Relaxed structures from a DFT study of the etch step (*N)Si(OH)3 + H2O(g) + NH3(g) → *NH + NH3(g) + Si(OH)4(g) (H2O breaking the last Si-N back bond, with NH3 as the proton's relay; once the site has reacted with 2 H2O) on β-Si3N4(0001) with 6.0 NH2 and 6.0 NH per nm²

They can include metastable forms and reference structures, such as a clean host or a free molecule. Learned potentials proposed many of the starting structures, and made any amorphous part.

A slab (H53N69O4Si45), relaxed in r2SCAN+rVV10 with the first 60 atoms held:
171
Lattice="13.1581 0 0 -6.5791 11.3953 0 0 0 25" pbc="T T F"
H 10.91 0.98 6
H 6.86 1.36 6
H 1.97 1.46 6
H 4.33 4.77 6
H 0.28 5.16 6
H 8.55 5.26 6
H -2.25 8.57 6
H 6.86 8.96 6
H 1.97 9.06 6
H 4.55 1.87 6.36
H -0.66 2.73 6.36
H 9.27 3 6.36
H -2.03 5.66 6.36
H 5.92 6.52 6.36
H 2.69 6.8 6.36
H 4.55 9.46 6.36
H -0.66 10.32 6.36
H -3.89 10.6 6.36
N 8.77 0 7.2
Si 10.49 0.21 7.2
Si 7.73 1.38 7.2
Si 1.52 2.21 7.2
N -0.2 2.39 7.2
N 4.61 2.43 7.2
N 8.75 2.78 7.2
N 2.19 3.8 7.2
Si 3.91 4.01 7.2
Si 1.15 5.18 7.2
Si 8.1 6.01 7.2
N -1.97 6.22 7.2
N 6.38 6.19 7.2
N 2.17 6.58 7.2
N 8.768 7.6 7.2
Si -2.67 7.81 7.2
Si 7.73 8.98 7.2
Si 1.52 9.8 7.2
N -0.2 9.99 7.2
N 4.61 10.02 7.2
N -4.41 10.38 7.2
N 4.39 0 8.65
N 10.98 1.02 8.65
N 1.97 1.37 8.65
N 6.78 1.41 8.65
Si 5.06 1.59 8.65
Si -1.15 2.42 8.65
Si 9.25 3.59 8.65
N -2.19 3.8 8.65
N 4.41 4.82 8.65
N 0.2 5.2 8.65
N 8.55 5.17 8.65
Si -1.52 5.39 8.65
Si 5.43 6.22 8.65
Si 2.67 7.38 8.65
N 4.39 7.6 8.65
N -2.17 8.62 8.65
N 1.97 8.97 8.65
N 6.78 9 8.65
Si 5.06 9.19 8.65
Si -1.15 10.02 8.65
Si -3.91 11.18 8.65
N 8.763 0.003 10.129
Si 10.482 0.201 10.098
Si 7.735 1.399 10.104
Si 1.501 2.214 10.093
N -0.223 2.399 10.088
N 4.632 2.422 10.092
N 8.759 2.801 10.1
Si 3.92 4.001 10.119
Si 1.156 5.187 10.129
Si 8.085 6.004 10.102
N -1.933 6.217 10.105
N 6.359 6.184 10.095
N 2.178 6.591 10.097
N -4.381 7.591 10.133
Si -2.657 7.796 10.105
Si 7.742 8.982 10.102
Si 1.509 9.806 10.099
N -0.213 9.979 10.093
N 4.617 10.016 10.094
N -4.381 10.367 10.093
N 2.197 3.801 10.176
N 10.967 1.006 11.547
N 2.005 1.333 11.453
Si 5.072 1.584 11.55
Si -1.181 2.409 11.535
Si 2.682 7.407 11.547
Si -3.88 11.181 11.542
N 6.794 1.434 11.56
Si 9.246 3.613 11.561
N 4.402 4.804 11.591
N 0.246 5.207 11.62
N 8.538 5.189 11.559
Si -1.484 5.385 11.572
Si 5.416 6.216 11.555
N 4.398 7.613 11.639
N -2.164 8.604 11.559
N 1.963 8.978 11.556
N 6.81 9.051 11.564
Si 5.088 9.201 11.554
Si -1.145 9.998 11.556
N -2.168 11.381 11.649
N -2.19 3.808 11.652
H 2.212 1.968 12.218
N -0.184 2.409 12.898
N 4.491 2.428 12.91
N 8.751 2.738 12.945
N -2.05 6.251 12.935
N 6.453 6.288 12.901
N 2.24 6.509 12.925
N -0.145 10.013 12.94
N 4.576 10.072 12.935
Si 10.476 0.244 13.026
Si 7.718 1.375 13.024
Si 8.133 6.053 13.007
Si -2.673 7.841 13.025
Si 7.731 9.011 13.034
Si 1.548 9.817 13.012
N -4.407 10.403 12.989
H 0.369 1.58 13.057
Si 3.955 4.042 13.097
Si 1.177 5.174 13.113
N 8.77 0.012 13.183
N -4.377 7.646 13.186
H 4.096 1.786 13.595
H 9.505 2.696 13.629
N 2.271 3.905 13.608
H -2.492 5.623 13.607
H 2.996 6.503 13.603
H 6.091 6.92 13.612
H 4.211 9.442 13.645
H -3.624 10.288 13.638
H -0.485 10.703 13.61
H -0.596 2.743 13.751
H 2.002 0.693 14.178
H -0.627 6.03 14.317
N 6.705 1.296 14.417
N 4.687 4.851 14.444
H 5.694 4.933 14.384
N 8.666 5.214 14.419
N -2.221 8.739 14.424
N 2.075 8.972 14.439
N 10.871 1.108 14.47
H 8.374 4.255 14.54
N 0.143 5.394 14.497
H 1.703 8.033 14.528
N 6.737 8.948 14.451
H 6.002 2.008 14.553
H -1.247 8.963 14.564
H 6.127 9.742 14.591
O 2.432 1.332 14.767
H 11.814 1.285 14.783
Si 1.983 2.884 15.013
H 10.288 0.859 15.257
H 7.166 1.066 15.285
H 0.047 3.824 15.294
H 4.407 4.372 15.298
H 0.678 5.713 15.306
H 8.616 5.734 15.282
H -2.672 8.464 15.284
H 7.281 8.779 15.288
H 1.862 9.5 15.278
H 4.455 6.634 15.519
O 0.445 2.953 15.555
H 3.737 8.1 15.592
O 3 3.319 16.224
N 4.084 7.335 16.168
H 2.696 4.152 16.642
H 4.86 7.689 16.713
H 2.802 6.447 16.789
O 2.035 5.806 16.949
H 1.716 5.968 17.84

A slab (H53N69O4Si45), relaxed in r2SCAN+rVV10 with the first 60 atoms held:
171
Lattice="13.1581 0 0 -6.5791 11.3953 0 0 0 25" pbc="T T F"
H 10.91 0.98 6
H 6.86 1.36 6
H 1.97 1.46 6
H 4.33 4.77 6
H 0.28 5.16 6
H 8.55 5.26 6
H -2.25 8.57 6
H 6.86 8.96 6
H 1.97 9.06 6
H 4.55 1.87 6.36
H -0.66 2.73 6.36
H 9.27 3 6.36
H -2.03 5.66 6.36
H 5.92 6.52 6.36
H 2.69 6.8 6.36
H 4.55 9.46 6.36
H -0.66 10.32 6.36
H -3.89 10.6 6.36
N 8.77 0 7.2
Si 10.49 0.21 7.2
Si 7.73 1.38 7.2
Si 1.52 2.21 7.2
N -0.2 2.39 7.2
N 4.61 2.43 7.2
N 8.75 2.78 7.2
N 2.19 3.8 7.2
Si 3.91 4.01 7.2
Si 1.15 5.18 7.2
Si 8.1 6.01 7.2
N -1.97 6.22 7.2
N 6.38 6.19 7.2
N 2.17 6.58 7.2
N 8.768 7.6 7.2
Si -2.67 7.81 7.2
Si 7.73 8.98 7.2
Si 1.52 9.8 7.2
N -0.2 9.99 7.2
N 4.61 10.02 7.2
N -4.41 10.38 7.2
N 4.39 0 8.65
N 10.98 1.02 8.65
N 1.97 1.37 8.65
N 6.78 1.41 8.65
Si 5.06 1.59 8.65
Si -1.15 2.42 8.65
Si 9.25 3.59 8.65
N -2.19 3.8 8.65
N 4.41 4.82 8.65
N 0.2 5.2 8.65
N 8.55 5.17 8.65
Si -1.52 5.39 8.65
Si 5.43 6.22 8.65
Si 2.67 7.38 8.65
N 4.39 7.6 8.65
N -2.17 8.62 8.65
N 1.97 8.97 8.65
N 6.78 9 8.65
Si 5.06 9.19 8.65
Si -1.15 10.02 8.65
Si -3.91 11.18 8.65
N 8.763 0.004 10.129
Si 10.482 0.2 10.099
Si 7.735 1.399 10.104
Si 1.502 2.214 10.093
N -0.222 2.4 10.088
N 4.631 2.422 10.093
N 8.759 2.8 10.1
Si 3.92 4.001 10.119
Si 1.156 5.187 10.129
Si 8.085 6.004 10.102
N -1.934 6.216 10.104
N 6.36 6.184 10.094
N 2.178 6.591 10.098
N -4.382 7.591 10.132
Si -2.658 7.796 10.105
Si 7.743 8.981 10.101
Si 1.509 9.806 10.101
N -0.213 9.983 10.094
N 4.617 10.016 10.092
N -4.379 10.366 10.092
N 2.197 3.801 10.176
N 10.969 1.005 11.548
N 2 1.33 11.452
Si -1.181 2.408 11.533
Si 2.682 7.407 11.549
Si -3.88 11.18 11.541
N 6.793 1.434 11.56
Si 5.071 1.587 11.553
Si 9.247 3.612 11.561
N 4.403 4.804 11.59
N 0.245 5.203 11.618
N 8.539 5.187 11.558
Si -1.485 5.384 11.571
Si 5.417 6.217 11.554
N 4.398 7.614 11.637
N -2.165 8.607 11.557
N 1.962 8.977 11.556
N 6.809 9.053 11.562
Si 5.086 9.2 11.553
Si -1.144 10 11.558
N -2.189 3.806 11.651
N -2.168 11.384 11.655
H 2.189 1.96 12.224
N -0.186 2.399 12.906
N 4.497 2.438 12.918
N 8.752 2.735 12.944
N -2.056 6.25 12.929
N 6.454 6.288 12.897
N 2.238 6.51 12.925
N -0.144 10.009 12.941
N 4.576 10.07 12.935
Si 10.473 0.24 13.025
Si 7.72 1.371 13.021
Si 8.134 6.053 13.006
Si -2.672 7.841 13.023
Si 7.729 9.008 13.033
Si 1.548 9.809 13.018
N -4.409 10.403 12.989
H 0.298 1.53 13.084
Si 3.958 4.054 13.1
Si 1.166 5.188 13.117
N 8.769 0.008 13.179
N -4.376 7.647 13.181
H 4.117 1.791 13.604
H 9.504 2.697 13.63
N 2.27 3.911 13.604
H -2.497 5.623 13.603
H 2.98 6.514 13.621
H 6.093 6.924 13.605
H 4.188 9.438 13.632
H -3.623 10.278 13.633
H -0.489 10.688 13.618
H -0.634 2.733 13.744
H 1.951 0.622 14.121
H -0.649 6.002 14.316
N 6.711 1.295 14.419
N 4.657 4.9 14.435
H 5.664 4.992 14.41
N 8.666 5.215 14.418
N -2.221 8.738 14.425
N 6.734 8.932 14.443
N 2.096 8.98 14.441
N 10.866 1.102 14.472
H 8.374 4.256 14.539
N 0.136 5.388 14.498
H 6.033 2.029 14.565
H 1.759 8.034 14.572
H -1.242 8.937 14.567
H 6.092 9.698 14.59
O 2.339 1.287 14.718
H 11.806 1.272 14.799
Si 1.936 2.853 14.935
H 10.273 0.857 15.253
H 7.185 1.056 15.279
H 0.052 3.851 15.304
H 4.34 4.505 15.314
H 0.681 5.745 15.294
H 8.615 5.734 15.283
H -2.662 8.433 15.281
H 7.262 8.748 15.286
H 1.927 9.517 15.283
O 0.438 2.964 15.556
H 4.591 6.803 15.6
H 3.916 8.272 15.731
O 3.008 3.281 16.141
N 4.204 7.463 16.274
H 2.703 6.545 16.715
H 2.239 5.08 16.788
O 1.892 5.983 16.769
H 3.051 2.636 16.853
H 4.955 7.752 16.888

A slab (H53N69O4Si45), relaxed in r2SCAN+rVV10 with the first 60 atoms held:
171
Lattice="13.1581 0 0 -6.5791 11.3953 0 0 0 25" pbc="T T F"
H 10.91 0.98 6
H 6.86 1.36 6
H 1.97 1.46 6
H 4.33 4.77 6
H 0.28 5.16 6
H 8.55 5.26 6
H -2.25 8.57 6
H 6.86 8.96 6
H 1.97 9.06 6
H 4.55 1.87 6.36
H -0.66 2.73 6.36
H 9.27 3 6.36
H -2.03 5.66 6.36
H 5.92 6.52 6.36
H 2.69 6.8 6.36
H 4.55 9.46 6.36
H -0.66 10.32 6.36
H -3.89 10.6 6.36
N 8.77 0 7.2
Si 10.49 0.21 7.2
Si 7.73 1.38 7.2
Si 1.52 2.21 7.2
N -0.2 2.39 7.2
N 4.61 2.43 7.2
N 8.75 2.78 7.2
N 2.19 3.8 7.2
Si 3.91 4.01 7.2
Si 1.15 5.18 7.2
Si 8.1 6.01 7.2
N -1.97 6.22 7.2
N 6.38 6.19 7.2
N 2.17 6.58 7.2
N 8.768 7.6 7.2
Si -2.67 7.81 7.2
Si 7.73 8.98 7.2
Si 1.52 9.8 7.2
N -0.2 9.99 7.2
N 4.61 10.02 7.2
N -4.41 10.38 7.2
N 4.39 0 8.65
N 10.98 1.02 8.65
N 1.97 1.37 8.65
N 6.78 1.41 8.65
Si 5.06 1.59 8.65
Si -1.15 2.42 8.65
Si 9.25 3.59 8.65
N -2.19 3.8 8.65
N 4.41 4.82 8.65
N 0.2 5.2 8.65
N 8.55 5.17 8.65
Si -1.52 5.39 8.65
Si 5.43 6.22 8.65
Si 2.67 7.38 8.65
N 4.39 7.6 8.65
N -2.17 8.62 8.65
N 1.97 8.97 8.65
N 6.78 9 8.65
Si 5.06 9.19 8.65
Si -1.15 10.02 8.65
Si -3.91 11.18 8.65
N 8.771 0.001 10.135
Si 10.491 0.202 10.105
Si 7.738 1.393 10.103
Si 1.497 2.211 10.095
N -0.226 2.405 10.098
N 4.632 2.42 10.098
N 8.752 2.8 10.097
Si 3.919 3.999 10.12
Si 1.155 5.183 10.124
Si 8.081 6.005 10.102
N -1.937 6.221 10.1
N 6.356 6.183 10.097
N 2.18 6.584 10.09
N -4.384 7.592 10.133
Si -2.66 7.797 10.102
Si 7.742 8.982 10.102
Si 1.513 9.803 10.102
N -0.21 9.984 10.091
N 4.62 10.015 10.094
N -4.377 10.365 10.089
N 2.197 3.795 10.174
N 1.976 1.321 11.461
Si -1.19 2.433 11.545
Si 2.677 7.389 11.546
Si -3.873 11.182 11.532
N 10.985 1.006 11.56
N 6.802 1.425 11.563
Si 5.081 1.585 11.553
Si 9.234 3.618 11.555
N 10.945 3.822 11.623
N 4.403 4.791 11.597
N 0.242 5.199 11.601
N 8.519 5.188 11.562
Si -1.483 5.387 11.562
Si 5.411 6.209 11.558
N 4.394 7.605 11.634
N -2.165 8.607 11.554
N 1.959 8.964 11.555
N 6.81 9.056 11.565
Si 5.084 9.191 11.553
Si -1.14 9.998 11.554
N -2.162 11.385 11.646
H 2.161 1.953 12.235
N 4.523 2.431 12.926
N 8.755 2.733 12.942
N -2.051 6.252 12.924
N 6.442 6.296 12.912
N 2.236 6.455 12.897
N -0.14 10.008 12.938
N 4.568 10.052 12.934
Si 10.482 0.227 13.029
Si 7.728 1.367 13.026
N -0.277 2.551 12.971
Si 8.125 6.055 13.009
Si -2.674 7.836 13.016
Si 7.732 9.012 13.033
Si 1.554 9.801 13.016
N -4.366 10.384 12.982
Si 3.943 4.037 13.105
Si 1.161 5.13 13.113
N 8.775 0.002 13.192
N -4.378 7.646 13.184
H 0.273 1.752 13.253
H 9.502 2.713 13.633
N 2.252 3.826 13.576
H -2.477 5.625 13.606
H 2.957 6.503 13.613
H 6.094 6.968 13.595
H 4.181 9.418 13.631
H -3.559 10.211 13.59
H -0.487 10.685 13.616
H 4.34 1.801 13.699
H -0.859 2.844 13.744
H 1.877 0.449 13.923
H 5.595 5.134 14.347
H -0.558 6.113 14.304
N 6.728 1.302 14.435
N 8.665 5.212 14.419
N -2.22 8.739 14.417
N 2.106 8.943 14.412
N 6.734 8.949 14.44
N 10.917 1.071 14.48
O 1.585 1.17 14.528
H 8.346 4.261 14.538
N 4.617 4.895 14.452
N 0.226 5.505 14.51
H 1.752 8.003 14.536
H 6.112 2.073 14.645
H -1.24 8.934 14.558
H 6.093 9.72 14.569
H 11.886 1.129 14.762
Si 1.984 2.697 14.886
H -0.062 4.725 15.089
H 10.356 0.799 15.276
H 7.2 0.987 15.271
H 4.474 4.327 15.281
H 8.587 5.736 15.28
H -2.668 8.445 15.273
H 7.261 8.788 15.288
H 2.036 9.47 15.272
O 3.375 2.651 15.779
H 3.333 6.064 15.846
O 0.75 3.135 15.879
H 1.697 6.101 15.89
N 2.538 6.18 16.477
H 3.239 2.913 16.705
H 1.057 3.435 16.753
H 2.576 7.123 16.844
H 2.464 4.913 17.513
O 2.354 3.999 17.962
H 2.342 4.135 18.911

A slab (H53N69O4Si45), relaxed in r2SCAN+rVV10 with the first 60 atoms held:
171
Lattice="13.1581 0 0 -6.5791 11.3953 0 0 0 25" pbc="T T F"
H 10.91 0.98 6
H 6.86 1.36 6
H 1.97 1.46 6
H 4.33 4.77 6
H 0.28 5.16 6
H 8.55 5.26 6
H -2.25 8.57 6
H 6.86 8.96 6
H 1.97 9.06 6
H 4.55 1.87 6.36
H -0.66 2.73 6.36
H 9.27 3 6.36
H -2.03 5.66 6.36
H 5.92 6.52 6.36
H 2.69 6.8 6.36
H 4.55 9.46 6.36
H -0.66 10.32 6.36
H -3.89 10.6 6.36
N 8.77 0 7.2
Si 10.49 0.21 7.2
Si 7.73 1.38 7.2
Si 1.52 2.21 7.2
N -0.2 2.39 7.2
N 4.61 2.43 7.2
N 8.75 2.78 7.2
N 2.19 3.8 7.2
Si 3.91 4.01 7.2
Si 1.15 5.18 7.2
Si 8.1 6.01 7.2
N -1.97 6.22 7.2
N 6.38 6.19 7.2
N 2.17 6.58 7.2
N 8.768 7.6 7.2
Si -2.67 7.81 7.2
Si 7.73 8.98 7.2
Si 1.52 9.8 7.2
N -0.2 9.99 7.2
N 4.61 10.02 7.2
N -4.41 10.38 7.2
N 4.39 0 8.65
N 10.98 1.02 8.65
N 1.97 1.37 8.65
N 6.78 1.41 8.65
Si 5.06 1.59 8.65
Si -1.15 2.42 8.65
Si 9.25 3.59 8.65
N -2.19 3.8 8.65
N 4.41 4.82 8.65
N 0.2 5.2 8.65
N 8.55 5.17 8.65
Si -1.52 5.39 8.65
Si 5.43 6.22 8.65
Si 2.67 7.38 8.65
N 4.39 7.6 8.65
N -2.17 8.62 8.65
N 1.97 8.97 8.65
N 6.78 9 8.65
Si 5.06 9.19 8.65
Si -1.15 10.02 8.65
Si -3.91 11.18 8.65
N 8.763 0.007 10.129
Si 10.483 0.203 10.099
Si 7.732 1.401 10.105
Si 1.503 2.213 10.095
N -0.222 2.401 10.09
N 4.631 2.424 10.09
N 8.761 2.798 10.099
Si 3.918 4.001 10.12
Si 1.156 5.189 10.128
Si 8.087 6.001 10.103
N -1.934 6.213 10.105
N 6.36 6.18 10.095
N 2.177 6.594 10.098
N -4.38 7.587 10.135
Si -2.656 7.794 10.105
Si 7.744 8.978 10.099
Si 1.506 9.811 10.097
N -0.215 9.983 10.095
N 4.617 10.017 10.093
N -4.382 10.363 10.087
N 2.195 3.804 10.179
N 2.002 1.328 11.449
N 10.972 1.005 11.55
Si 5.059 1.581 11.547
Si -1.166 2.402 11.547
Si 2.685 7.419 11.54
Si -3.894 11.174 11.546
N 6.786 1.437 11.56
Si 9.255 3.605 11.559
N 4.397 4.808 11.593
N 0.248 5.219 11.623
N 8.54 5.177 11.557
Si -1.485 5.383 11.571
Si 5.417 6.218 11.553
N 4.4 7.615 11.636
N -2.159 8.597 11.56
N 1.963 8.985 11.554
N 6.808 9.029 11.557
Si 5.091 9.201 11.552
Si -1.151 9.999 11.557
N -2.181 3.801 11.656
N -2.176 11.38 11.651
H 2.149 1.927 12.253
N -0.177 2.404 12.918
N 4.466 2.428 12.904
N 8.757 2.73 12.942
N -2.058 6.246 12.931
N 6.451 6.273 12.901
N 2.242 6.537 12.926
N -0.149 10.013 12.94
N 4.578 10.069 12.935
N -4.413 10.352 12.948
Si 10.476 0.24 13.024
Si 7.716 1.373 13.018
Si 8.131 6.032 13.008
Si -2.682 7.839 13.024
Si 7.731 8.985 13.026
Si 1.544 9.819 13.01
H 0.397 1.6 13.127
Si 3.957 4.049 13.098
Si 1.173 5.215 13.113
N 8.769 0.012 13.183
N -4.38 7.619 13.193
H 4.036 1.788 13.566
H 9.516 2.677 13.621
N 2.272 3.959 13.637
H -2.506 5.616 13.597
H 3.003 6.524 13.598
H 6.092 6.904 13.614
H 4.212 9.437 13.642
H -0.49 10.698 13.614
H -3.712 10.386 13.682
H -0.575 2.796 13.754
H -0.649 6.069 14.28
N 6.697 1.307 14.411
H 5.711 4.907 14.396
N 8.662 5.186 14.418
N -2.212 8.715 14.439
N 6.735 8.917 14.445
N 2.07 8.983 14.445
N 10.87 1.106 14.469
H 5.988 2.021 14.511
H 8.377 4.224 14.533
N 4.703 4.838 14.451
N 0.134 5.457 14.493
H 1.692 8.048 14.547
H -1.229 8.92 14.551
H 6.13 9.713 14.597
O 2.396 1.486 14.737
H 11.816 1.3 14.76
Si 1.966 3.037 15.077
H 10.304 0.844 15.264
H 7.17 1.137 15.286
H 0.009 3.924 15.324
H 4.407 4.387 15.315
H 8.613 5.703 15.284
H 0.655 5.819 15.291
H -2.613 8.356 15.295
H 7.274 8.718 15.278
H 1.858 9.525 15.276
H 2.355 0.862 15.464
H 4.43 6.62 15.494
O 0.424 3.064 15.605
H 3.746 8.106 15.555
N 4.084 7.341 16.137
O 2.939 3.484 16.323
H 2.622 4.311 16.744
H 4.879 7.684 16.662
H 2.782 6.552 16.801
O 1.978 5.963 16.997
H 1.668 6.194 17.875

A slab (H46N68Si44), relaxed in r2SCAN+rVV10 with the first 60 atoms held:
158
Lattice="13.1581 0 0 -6.5791 11.3953 0 0 0 22.5" pbc="T T F"
H 10.91 0.98 6
H 6.86 1.36 6
H 1.97 1.46 6
H 4.33 4.77 6
H 0.28 5.16 6
H 8.55 5.26 6
H -2.25 8.57 6
H 6.86 8.96 6
H 1.97 9.06 6
H 4.55 1.87 6.36
H -0.66 2.73 6.36
H 9.27 3 6.36
H -2.03 5.66 6.36
H 5.92 6.52 6.36
H 2.69 6.8 6.36
H 4.55 9.46 6.36
H -0.66 10.32 6.36
H -3.89 10.6 6.36
N 8.77 0 7.2
Si 10.49 0.21 7.2
Si 7.73 1.38 7.2
Si 1.52 2.21 7.2
N -0.2 2.39 7.2
N 4.61 2.43 7.2
N 8.75 2.78 7.2
N 2.19 3.8 7.2
Si 3.91 4.01 7.2
Si 1.15 5.18 7.2
Si 8.1 6.01 7.2
N -1.97 6.22 7.2
N 6.38 6.19 7.2
N 2.17 6.58 7.2
N 8.768 7.6 7.2
Si -2.67 7.81 7.2
Si 7.73 8.98 7.2
Si 1.52 9.8 7.2
N -0.2 9.99 7.2
N 4.61 10.02 7.2
N -4.41 10.38 7.2
N 4.39 0 8.65
N 10.98 1.02 8.65
N 1.97 1.37 8.65
N 6.78 1.41 8.65
Si 5.06 1.59 8.65
Si -1.15 2.42 8.65
Si 9.25 3.59 8.65
N -2.19 3.8 8.65
N 4.41 4.82 8.65
N 0.2 5.2 8.65
N 8.55 5.17 8.65
Si -1.52 5.39 8.65
Si 5.43 6.22 8.65
Si 2.67 7.38 8.65
N 4.39 7.6 8.65
N -2.17 8.62 8.65
N 1.97 8.97 8.65
N 6.78 9 8.65
Si 5.06 9.19 8.65
Si -1.15 10.02 8.65
Si -3.91 11.18 8.65
N 8.771 0.009 10.127
Si 10.49 0.203 10.105
Si 7.738 1.398 10.102
Si 1.506 2.212 10.087
N -0.221 2.399 10.096
N 4.636 2.422 10.096
N 8.763 2.799 10.1
Si 3.917 3.998 10.108
Si 1.158 5.184 10.113
Si 8.085 6 10.105
N -1.947 6.213 10.102
N 6.358 6.182 10.101
N 2.176 6.593 10.1
N 8.773 7.588 10.13
Si -2.664 7.795 10.103
Si 7.738 8.977 10.103
Si 1.51 9.815 10.098
N -0.214 9.984 10.095
N 4.618 10.014 10.097
N -4.385 10.364 10.091
N 2.196 3.801 10.152
N 2.051 1.339 11.432
Si 5.074 1.574 11.548
Si 2.671 7.423 11.546
N 1.964 8.991 11.549
Si -3.883 11.17 11.545
N 10.975 1.003 11.565
N 6.794 1.418 11.556
Si -1.165 2.396 11.565
Si 9.256 3.604 11.565
N 4.391 4.807 11.574
N 0.232 5.195 11.588
N 8.543 5.178 11.561
Si -1.493 5.385 11.568
Si 5.414 6.211 11.562
N 4.39 7.605 11.65
N -2.173 8.601 11.556
N 6.799 9.026 11.561
Si 5.079 9.196 11.562
Si -1.147 9.989 11.561
N -2.177 3.798 11.663
N -2.167 11.375 11.668
H 2.284 1.963 12.198
N 4.536 2.447 12.922
N 8.747 2.729 12.942
N 6.431 6.224 12.933
N -2.026 6.26 12.936
N 2.155 6.593 12.945
N -0.151 9.979 12.948
N 4.564 10.065 12.944
Si 10.456 0.235 13.033
H 0.22 1.289 12.967
Si 7.719 1.365 13.018
N -0.186 2.224 12.974
H 0.626 2.831 12.951
Si 8.125 6.026 13.016
Si -2.685 7.836 13.023
Si 7.722 8.989 13.032
Si 1.543 9.797 13.025
N -4.432 10.378 12.964
Si 3.932 4.041 13.056
Si 1.141 5.24 13.079
N -4.389 7.621 13.181
N 2.176 11.391 13.181
N 2.217 3.897 13.316
H 9.504 2.658 13.624
H -2.442 5.631 13.622
H 2.895 6.589 13.642
H 6.081 6.883 13.626
H 4.182 9.426 13.64
H -0.51 10.635 13.639
H 4.311 1.819 13.684
H -3.711 10.365 13.683
H 2.035 3.396 14.18
N 10.855 1.159 14.43
N 6.717 1.315 14.434
N 8.687 5.196 14.425
N -2.242 8.725 14.439
N 6.718 8.894 14.438
H 11.759 1.611 14.484
H 8.396 4.237 14.549
N 4.454 4.861 14.469
N 0.235 5.273 14.54
H -0.51 5.959 14.534
N 2.11 8.995 14.45
H 6.158 2.135 14.623
H 5.42 5.079 14.645
H -1.258 8.888 14.597
H 6.087 9.666 14.597
H 1.755 8.073 14.655
H -0.171 4.384 14.81
H 10.508 0.826 15.316
H 7.227 1.042 15.264
H 3.878 4.855 15.295
H 8.618 5.722 15.285
H -2.699 8.405 15.282
H 7.231 8.674 15.281
H 2.094 9.58 15.275

A slab (H46N68Si44), relaxed in r2SCAN+rVV10 with the first 60 atoms held:
158
Lattice="13.1581 0 0 -6.5791 11.3953 0 0 0 22.5" pbc="T T F"
H 10.91 0.98 6
H 6.86 1.36 6
H 1.97 1.46 6
H 4.33 4.77 6
H 0.28 5.16 6
H 8.55 5.26 6
H -2.25 8.57 6
H 6.86 8.96 6
H 1.97 9.06 6
H 4.55 1.87 6.36
H -0.66 2.73 6.36
H 9.27 3 6.36
H -2.03 5.66 6.36
H 5.92 6.52 6.36
H 2.69 6.8 6.36
H 4.55 9.46 6.36
H -0.66 10.32 6.36
H -3.89 10.6 6.36
N 8.77 0 7.2
Si 10.49 0.21 7.2
Si 7.73 1.38 7.2
Si 1.52 2.21 7.2
N -0.2 2.39 7.2
N 4.61 2.43 7.2
N 8.75 2.78 7.2
N 2.19 3.8 7.2
Si 3.91 4.01 7.2
Si 1.15 5.18 7.2
Si 8.1 6.01 7.2
N -1.97 6.22 7.2
N 6.38 6.19 7.2
N 2.17 6.58 7.2
N 8.768 7.6 7.2
Si -2.67 7.81 7.2
Si 7.73 8.98 7.2
Si 1.52 9.8 7.2
N -0.2 9.99 7.2
N 4.61 10.02 7.2
N -4.41 10.38 7.2
N 4.39 0 8.65
N 10.98 1.02 8.65
N 1.97 1.37 8.65
N 6.78 1.41 8.65
Si 5.06 1.59 8.65
Si -1.15 2.42 8.65
Si 9.25 3.59 8.65
N -2.19 3.8 8.65
N 4.41 4.82 8.65
N 0.2 5.2 8.65
N 8.55 5.17 8.65
Si -1.52 5.39 8.65
Si 5.43 6.22 8.65
Si 2.67 7.38 8.65
N 4.39 7.6 8.65
N -2.17 8.62 8.65
N 1.97 8.97 8.65
N 6.78 9 8.65
Si 5.06 9.19 8.65
Si -1.15 10.02 8.65
Si -3.91 11.18 8.65
N 8.769 0.005 10.127
Si 10.489 0.203 10.103
Si 7.739 1.397 10.101
Si 1.501 2.215 10.09
N -0.223 2.39 10.104
N 4.63 2.419 10.097
N 8.761 2.799 10.1
Si 3.92 4.002 10.112
Si 1.159 5.187 10.113
Si 8.088 6.003 10.103
N -1.953 6.212 10.099
N 6.364 6.191 10.094
N 2.181 6.59 10.099
N -4.384 7.59 10.132
Si -2.663 7.796 10.103
Si 7.737 8.977 10.103
Si 1.51 9.81 10.1
N -0.214 9.985 10.095
N 4.618 10.014 10.095
N -4.389 10.366 10.091
N 2.198 3.801 10.155
N 2.031 1.338 11.448
Si 5.077 1.573 11.546
Si -3.886 11.166 11.545
N 10.976 1.004 11.557
N 6.795 1.423 11.557
Si -1.167 2.403 11.576
Si 9.253 3.605 11.564
N 4.423 4.803 11.573
N 0.225 5.217 11.579
N 8.541 5.18 11.56
Si -1.498 5.388 11.564
Si 5.424 6.217 11.556
Si 2.675 7.412 11.551
N 4.393 7.606 11.646
N -2.168 8.6 11.556
N 1.961 8.981 11.552
N 6.802 9.03 11.562
Si 5.081 9.196 11.559
Si -1.147 9.991 11.559
N -2.184 3.802 11.665
N -2.17 11.377 11.662
H 2.441 1.976 12.121
N 4.503 2.436 12.914
N 8.75 2.73 12.943
N 6.439 6.247 12.924
N -2.029 6.256 12.939
N 2.18 6.557 12.944
N -0.15 9.988 12.946
N 4.566 10.062 12.94
Si 10.466 0.235 13.028
Si 7.724 1.365 13.016
H 0.542 1.687 13.023
N -0.248 2.313 13.002
Si 8.128 6.032 13.013
Si -2.679 7.836 13.024
Si 7.726 8.991 13.032
Si 1.544 9.8 13.02
N -4.419 10.371 12.965
Si 3.958 4.054 13.065
Si 1.141 5.206 13.056
N -4.382 7.624 13.185
N 2.18 11.392 13.174
N 2.267 3.949 13.358
H 9.507 2.664 13.625
H 1.9 3.043 13.598
H -2.471 5.623 13.606
H 2.932 6.534 13.629
H 6.092 6.914 13.612
H 4.179 9.427 13.636
H -0.51 10.644 13.636
H 4.32 1.814 13.692
H -0.233 3.085 13.655
H -3.688 10.347 13.673
N 6.715 1.323 14.43
N 0.106 5.105 14.431
N 8.683 5.198 14.423
N -2.231 8.726 14.438
N 6.721 8.899 14.437
N 2.111 8.986 14.438
N 10.824 1.116 14.468
H 8.399 4.237 14.544
N 4.526 4.889 14.456
H -0.643 5.775 14.521
H 11.767 1.439 14.615
H 6.173 2.155 14.617
H 5.502 5.106 14.578
H 1.777 8.048 14.604
H -1.246 8.883 14.594
H 6.085 9.67 14.587
H 10.394 0.754 15.307
H 7.223 1.05 15.261
H 4.044 4.693 15.319
H 0.584 4.947 15.307
H 8.618 5.722 15.284
H -2.689 8.407 15.281
H 7.233 8.689 15.283
H 2.069 9.546 15.279
